{"formula": "(101)-oriented α-cristobalite SiO2 with a single-silanol surface concentration of 4.9 × 10¹⁴ cm⁻²", "case": "N atom (in Cl3H2NW; bonded to 2 H and W) of the adsorbed product of the step O-WCl4* + NH3 → O-WCl3(NH2)* + HCl (earlier: WCl5 binds at O-H and loses Cl as HCl), adsorbed at a surface density of 0.61 × 10¹⁴ per cm²", "xc": "HSE06 ΔSCF on r2SCAN+rVV10 geometries", "remark": "not checked against measurements; the product may have lower forms", "nitrogen 1s core-electron binding energy shift (ΔCEBE) from N bonded to 3 H in gaseous NH3 [eV]": -1.06}
{"formula": "an extra Be atom in hydrogenated amorphous silicon nitride (SiN:H) with 20% H", "case": "Fermi level at mid-gap", "xc": "DFT-r2SCAN", "remark": "not checked against measurements; the glass is a bond-switching model; no lower charge was tried; the guest binds to a flaw of the glass in some cells", "energetically favoured charge state [e]": 0.00}
{"formula": "beta-Si3N4", "sg": "#176", "case": "vacancy-titanium pair (Vac_{N}–Ti_{Si}), at the N site with 3 Si neighbors (average distance 1.73 Å), spin moment 0 μB in the +3 charge state and 1 μB in the +2 charge state, with the +2 charge state in a metastable structure", "xc": "HISS", "remark": "it has rearranged away from the named sites; one charge is never the lowest (negative U); such values missed their lab check", "Franck–Condon relaxation energy in charge state +3 after a vertical transition from charge state +2 [eV]": 0.78, "HR factor, q = +3, starting at the q = +2 geometry": 11, "effective mode energy in charge state +3, one-dimensional +3/+2 configuration coordinate [meV]": 59, "Franck–Condon relaxation energy in charge state +2 after a vertical transition from charge state +3 [eV]": 0.78, "HR factor, q = +2, starting at the q = +3 geometry": 11, "effective mode energy in charge state +2, one-dimensional +3/+2 configuration coordinate [meV]": 58}
{"formula": "amorphous Ga-Zn-O with Ga:Zn = 1:1", "case": "O atom (bonded to 1 Ga and 2 Zn; 3.11 Å from the defect) at an O vacancy (charge +2; the missing O was bonded to 2 Ga and 1 Zn; nearest metals Ga at 1.7 Å, Ga at 2.0 Å, Zn at 2.3 Å, Ga at 2.6 Å and Ga at 2.7 Å)", "xc": "LAK on r2SCAN geometries", "remark": "such values missed their lab check; a learned potential made the glass", "¹⁷O quadrupole coupling constant (C_Q) [MHz]": 4.44}
{"formula": "zinc-blende InP", "sg": "#216", "case": "phosphorus-magnesium pair (P_{In}–Mg_{In}), Cs-symmetric defect, net charge +1", "xc": "HSE06 at r2SCAN's lattice", "remark": "further local modes may be missing", "average P–P bond length over 4 bonds to the defect P in a 64-site supercell with one k-point [Å]": 2.258, "⟨d(Mg–P)⟩ (defect Mg, 3 neighbors, 64-site cell, 1 k-point) [Å]": 2.518}
{"formula": "Au_Si associated with H near the HfO2/SiO2/Si0.75Ge0.25(001) interface, Si0.75Ge0.25 strained to Si", "case": "interface 1 (upper (001) face of Si0.75Ge0.25 under SiO2), 3.0 Å into Si0.75Ge0.25", "xc": "DFT-HSE06", "remark": "one site in one model; not checked against measurements", "energy change upon passivation, with atoms supplied by or released as H2 molecules and the Fermi energy at the center of the Si0.75Ge0.25 bandgap (negative when exothermic) [eV]": 0.32}
{"formula": "tellurobismuthite (Bi2Te3)", "case": "cadmium-for-bismuth substitution (Cd_{Bi})", "xc": "DD-RSH-CAM", "remark": "this method missed its lab check", "maximum stable charge state [e]": 0.00, "minimum stable charge state [e]": -1}
{"formula": "reaction Ru(EtCp)(dmpd)* → Ru(cyclo[C(CH2CH3)CCHCHCH])(dmpd)* + H* on Ru(10-15) precovered with 1.2 (EtCp) per nm²", "case": "1.69 nm² cell, dmpd: 2,4-dimethylpentadienyl", "xc": "r2SCAN+rVV10//rev-vdW-DF2", "remark": "the same calculation in rev-vdW-DF2 missed its lab check on clean surfaces' barriers", "Ea from the adsorbed reactant [eV]": 1.15, "transition-state level on the energy profile, with the gas-phase reactant as zero [eV]": -3.12}